DFT results

Compound; Symmetry; System; Functional; Remark; Result
orthorhombic titanium disilicide (TiSi2); Fddd, No. 70; Hf substituting for Ti at the (001) stacking fault, shift vector 1/4[110], axes chosen so that b is shortest, a intermediate and c longest; RPBE on r²SCAN geometries; not checked against measurements; "ΔE_seg (site adjacent to the fault plane, nearest position, negative = segregation favored) -0.043 eV; ΔE_seg (most favorable site near the fault, negative = segregation favored) -0.061 eV"
amorphous SiO2 between TiN(001) electrodes with 1.7 more O per nm²; -; "Si atom (bonded to 2 O at 1.63 to 1.73 Å, 1 C at 1.74 Å and 1 N at 1.83 Å; bonded to the added C; 1.9 Å into the amorphous SiO2 from the electrode's outer plane) at C on O's site (2.7 Å into the amorphous SiO2 from the electrode's outer plane) in a stack"; PBEsol ΔSCF on r²SCAN geometries; "atoms' shifts narrowly missed their lab check; one small model of the interface; atoms move off their sites; the shift's zero is unsure by a few tenths of an eV; the frozen core made Si's shifts 12% too large in test molecules"; "Si 2p binding energy shift with respect to the average in defect-free amorphous SiO2 at 3–5.5 Å from the metal -1.77 eV; initial-state Si 2p binding-energy shift with respect to the mean peak position 3–5.5 Å from the metal in amorphous SiO2 without the defect -0.79 eV; final-state (screening) contribution to the Si 2p binding-energy shift with respect to the mean peak position 3–5.5 Å from the metal in amorphous SiO2 without the defect -0.98 eV"
amorphous In-Ga oxide (In:Ga = 1:2); -; "O atom (bonded to 2 In and 1 Ga; 2.70 Å from the defect) at interstitial H (charge -1; as a hydroxyl; nearest metals In at 2.4 Å, In at 2.7 Å, In at 2.7 Å, In at 2.8 Å and In at 3.0 Å)"; r²SCAN; "not checked against measurements; a learned potential made the glass; it may ionize in a larger cell; metals trap two of the electrons, and in HSE06 such forms are almost never as stable as charge +1; includes a lasting rearrangement of the glass; without the cell's charged background, about 0.2 eV higher per unit of positive charge; with the core hole its sign may differ"; "initial-state O 1s core-level binding energy shift relative to the O average in the defect-free film 0.17 eV; initial-state O 1s core-level shift (CLS) from the same atom's binding energy in the pristine structure -0.05 eV"
oxidation of the Si–Ge linkage in the SiGe model compound SiF3–GeH3 with AcOOH in H2O; -; alternative path (not the lowest found) via multi-step oxidation, 3 extra explicit waters, 1 M etchant; ωB97M-V/SMD//B3LYP-D4; "this method missed its lab check; ωB97M-V's barriers for Ge and SiGe are far above those from measured etch rates"; overall free-energy barrier ΔG‡ (25 °C, largest climb from the reactants or any earlier minimum) 51.6 kJ/mol
amorphous HfO2 between W(110) electrodes; -; "O atom (bonded to 4 Hf at 2.18 to 2.25 Å; 4.1 Å into the amorphous HfO2 from the electrode's outer plane) in a stack"; LAK ΔSCF on r²SCAN geometries; "atoms' shifts narrowly missed their lab check; one small model of the interface; the stack has a lower, rebuilt form; the oxide's binding energies are probably too high"; EB(O 1s) relative to EF, calibrated to one measured peak 530.85 eV
AbA-BcB-AbA-CaC-AcA-stacked 5-layer WSe2; -; stacking listed bottom to top, anions in uppercase; rev-vdW-DF2; not checked against measurements; "separation of the closest atomic planes of layers 1 and 2 (numbered bottom to top) 3.185 angstrom; separation of the closest atomic planes of layers 2 and 3 (numbered bottom to top) 3.185 angstrom; separation of the closest atomic planes of layers 3 and 4 (numbered bottom to top) 3.186 angstrom; separation of the closest atomic planes of layers 4 and 5 (numbered bottom to top) 3.177 angstrom"
(2×1)-reconstructed Si(100) surface with each dimer atom capped by one H; -; "C atom (in C2H4O2; bonded to 3 H and C) of reacted acetic acid (inserted into a surface Si-Si bond), coverage = 0.85/nm2"; PBEsol ΔSCF on r²SCAN+rVV10 geometries; "not checked against measurements; other products may be lower"; C 1s core-level shift (CLS) from the line of C with bonds to 3 H and to C in gas-phase AcOH -1.87 eV
vacuum-separated ZrO2 (111) slab containing 2 cation planes and constructed from the non-centrosymmetric orthorhombic structure (space group Pca2_1); -; P along c, 1 F⁻ adsorbed on the P+ surface and 1 F substituting for O on the P− surface per 46 Å²; HSE06 on r²SCAN+rVV10 geometries; "not checked against measurements; the k-mesh can miss a band edge"; "bulk-based EA of the positively polarized surface 3.05 eV; electron affinity of the P− face measured from the bulk EC 2.42 eV"
amorphous HfO2 with 6.7 OH per nm²; -; reaction BCl3 → BCl2* + Cl*, 1.19 nm² cell, gas at 10 Pa; transition-state theory on HSE06-D3(BJ)//r²SCAN+rVV10; "r2SCAN+rVV10 missed its lab check on sticking probabilities; includes a surface proton's move; one patch of a glass that a learned potential made; other bonds change too"; common logarithm of the forward reaction rate coefficient (per second, from the adsorbed state) at 250 °C 11.5
amorphous ZrO2 on amorphous Al2O3; -; "O atom (bonded to 4 Zr at 2.18 to 2.44 Å; 2.1 Å into the amorphous ZrO2 from the interface) in a stack"; HSE06 ΔSCF; "atoms' shifts narrowly missed their lab check; one small model of the interface"; O 1s CLS vs. mean BE inside a-ZrO2 0.12 eV
TaAs; I41md; free-standing 1.28 nm diameter [110] nanowire, 36 atoms per repeat, as Ta18As18; PBEsol on rescaled r²SCAN geometries; "not checked against measurements; partly reconstructed from the ideal cut"; "energy per atom relative to the bulk crystal at 0 K 0.586 eV atom⁻¹; excess energy normalized by the nominal surface area at 0 K 1.75 J/m^2"
amorphous 1:3:6 indium-gallium-zinc oxide; -; O atom (neighbours Ga at 1.84 Å (which has 4 O), Ga at 1.90 Å (4 O), Zn at 2.12 Å (4 O)), quenched sample no. 2, free of defects; r²SCAN ΔSCF; "not checked against measurements; a learned potential made the glass"; O 1s BE shift vs. mean O BE of the defect-free film 0.36 eV
cubic gallium phosphide (GaP); F-43m, No. 216; Mn substituting for Ga at an intrinsic stacking fault (ISF) on (111), charge state -1, relative to its bulk site on the lower-energy side of the polar fault; PBEsol on rescaled r²SCAN geometries (VASP); "not checked against measurements; uncertain by about 0.005 eV from the potential step across the fault"; "relative energy of the site with local hexagonal stacking 0.4 Å from the fault midplane on the cation-face side -0.012 eV; E_site (hexagonal stacking, 2.8 Å from the fault midplane toward the anion face) -0.016 eV"
fluorinated In2O3(111) surface of the bixbyite phase at a F coverage of 3.4 nm⁻²; -; top In atom (originally bonded to 3 O and 3 F) carrying 3 OCH3 (the surface has 3 F fewer), 1.78 nm^2 surface supercell; r²SCAN+rVV10; -; "Bader partial charge on the indium atom 1.96 e; summed ligand Bader charge -1.99 e; outward atomic displacement of In 0.09 angstrom; minimum bond length of the In atom to the surface 2.13 angstrom; number of bonds anchoring the indium atom to the surface that remain 3"
one Li atom on free-standing monolayer 1H-MoS2 with a 21.8° tilt boundary of pentagons and heptagons, with S-S bonds; -; -; rev-vdW-DF2 on r²SCAN+rVV10 geometries; not checked against measurements; penetration barrier through the sheet from the landing site 0.90 eV
one Sb atom filling a single Al vacancy 4.1 Å beneath the Al/Co-terminated (110) facet of CoAl; -; -; rev-vdW-DF2; -; "h_Sb above the clean-surface top atomic plane -4.08 angstrom; displacement Δr of Sb from its nominal lattice site 0.04 angstrom; Sb–Co NN distance 2.48 angstrom; Sb–Al NN distance 2.90 angstrom; QTAIM charge of Sb 0.04 e; Δr_max (host atoms) 0.11 angstrom"
gas-phase reaction Ti(OMe)3(OEt) → TiH(OMe)3 + MeCHO; -; -; ωB97M-V//PBE0-D3(BJ); not checked against measurements; "reaction enthalpy change, ΔH_rxn (298 K) 202.8 kJ/mol; ΔGr at 298 K and 1 bar 154 kJ/mol; ΔGr at 500 K and 1 bar 117 kJ/mol; ΔGr at 700 K and 1 bar 81 kJ/mol"
vapor-phase Si2H6 addition to RuO4 producing RuO2(SiH3O)2; -; -; PBE0-D3(BJ)//ωB97X-D3(BJ); not checked against measurements; enthalpy change from reactants to products at 298 K -368.5 kJ/mol
free pair of neutral boron and xenon atoms; -; lowest electronic state found, relative to the separated-atom limit; scalar-relativistic CCSD(T); "not checked against measurements; less sure, as one determinant describes the pair poorly"; "interaction energy ΔE_int at 0.2 Å 5207.4 eV; interaction energy ΔE_int at 0.7 Å 225.1 eV"
interstitial Cl in amorphous In-Zn oxide (In:Zn = 1:2); -; at a site where it rests at charge -1 as a chloride ion, with Cl bonded to Zn at 2.30 Å, Zn at 2.43 Å, Zn at 2.46 Å, In at 2.92 Å, Fermi level at the conduction band minimum, against ½Cl2; HSE06; "a learned potential made the glass; not checked against measurements; one site in one model; includes a lasting rearrangement of the glass"; E_f (q = -1) -0.38 eV
extra Cu atom in phosphosilicate glass with one P to eight Si; -; 0 charge state, average over supercells; r²SCAN; "not checked against measurements; the glass is a bond-switching model"; overall barrier to travel 10 Å from the most stable position 1.24 eV
amorphous 5:1:6 indium-gallium-zinc oxide; -; "Zn atom (bonded to 4 O; 3.23 Å from the defect) at interstitial H (charge -1; as H on metal; nearest metals Zn at 1.6 Å, In at 2.0 Å, Zn at 3.0 Å, Ga at 3.1 Å and Zn at 3.2 Å)"; r²SCAN; "not checked against measurements; a learned potential made the glass; usually not the lowest form at this charge; without the cell's charged background, about 0.2 eV higher per unit of positive charge; with the core hole its sign may differ"; "initial-state Zn 1s core-level binding energy shift relative to the Zn average in the defect-free film 0.05 eV; initial-state Zn 1s core-level shift (CLS) from the same atom's binding energy in the pristine structure 0.05 eV"
aluminum nitride (AlN); -; vacancy-In pair (VAl–InAl), at the global minimum of its migration energy profile; HSE06; "a rival form or path lies close; not checked against measurements"; "min eig(Pij), elastic dipole tensor, q = -3, EF − E_VBM = 0 (positive for expansion) -5.2 eV; intermediate principal double-force moment of the defect (elastic dipole, positive = expansive), charge -3, Fermi level at the top of the valence band 34.2 eV; highest elastic dipole principal value for the defect with charge -3, Fermi level at the top of the valence band (expansion positive) 34.2 eV"
a-Al2O3; -; reaction Al-O + H2O → Al-OH + H-O of one molecule with one Al-O bond, transition state for attack at the Al of one AlO5 unit, on a typical 1.78 Å bond whose leaving O is shared by 3 Al at 129° and 136° to it; r²SCAN+rVV10; "a learned potential made the glass; other bonds change too; the attacked bond doesn't fully break; a higher saddle may lie on the way"; "q_Bader(attacked Al) 2.52 e; net Bader charge on the departing O -1.59 e; Bader charge on the O atom of the molecule -1.47 e; AIM charge on the hydrogen atom being transferred 0.64 e"
gas-phase dissociative electron attachment e⁻ + MoCp2Me → MoCp2⁻ + CH3; -; -; B2GP-PLYP-D3(BJ)//ωB97X-D3(BJ); not checked against measurements; thermodynamic threshold (T = 0 K) 1.14 eV
Ni ad-cluster of 4 atoms on Cu(100); -; lowest-energy isomer identified, without surface reaction; r²SCAN+rVV10; "this method missed its lab check; a larger cell may hold a lower, longer shape"; "island binding energy per atom with respect to well-separated adatoms (> 0 if bound) 0.60 eV; dissociation energy for loss of one atom as an isolated adatom 1.13 eV; per-atom energy with the bulk metal as zero 0.82 eV; mean adsorption energy per atom relative to free atoms (positive = exothermic) 4.02 eV; dissociation energy into adsorbed 2-atom and 2-atom clusters 1.15 eV"
Ru monomer on Mo(110) with a quarter of the first-layer atoms replaced by W; -; -; r²SCAN+rVV10; "this method missed its lab check on metal adatoms; the added element's arrangement is assumed"; Eb of the adatom relative to the free atom (negative = bound) -6.391 eV
near-interface Ge vacancy in a pseudomorphic Si0.75Ge0.25/Si(001) heterostructure; -; 0.7 Å deep in Si0.75Ge0.25, measured from interface 1, 4-fold coordinated by Si; HSE06; "one site in one model; one charge is only metastable; a nearby site is lower; a lower state of another sort isn't counted; this method missed its lab check"; "trap energy ET − EV for the +1/0 transition, referenced to the Si valence band 0.09 eV; Ec − E(+1/0), Si 1.04 eV"
the gas-phase dissociative ionization e⁻ + HfH3Cl → HfH2Cl⁺ + H + 2 e⁻; -; -; ωB97M-V//ωB97X-D3(BJ); not checked against measurements; thermodynamic threshold (T = 0 K) 10.77 eV
second transition state in the aqueous cleavage of the Si-N bond of Si(OSiH3)2(OH)-NHSiH3 (a cluster model of silicon oxynitride) by water; -; "3 further explicit waters, in pure water, associative path; at this point: H transfer"; B3LYP-D4/C-PCM; -; "Si-N bond distance (bond to the leaving group) 1.728 angstrom; magnitude of the unstable-mode frequency 497 1/cm"
amorphous Ga2O3; -; "O atom (of a hydroxyl; neighbours Ga at 1.86 Å (which has 4 O), Ga at 1.96 Å (5 O); H at 0.994 Å; 0.99 Å from the defect) at interstitial H (charge +1; as a hydroxyl; nearest metals Ga at 2.4 Å, Ga at 2.5 Å, Ga at 2.6 Å, Ga at 2.7 Å and Ga at 3.2 Å), 1 eV broadening, energies calibrated against the measured ZnO peak"; r²SCAN with half a core hole; "not checked against measurements; a learned potential made the glass"; "O K-edge XANES peak height (absolute cross section, peak 1 of 2) 0.93 Mb; σ_peak (O K-edge, 2nd of 2 peaks) 1.22 Mb"
zinc-blende AlAs; F-43m; Mg on Al's site; r²SCAN; -; "number of unpaired electrons in the 0 charge state 1; number of unpaired electrons in the -1 charge state 0.0"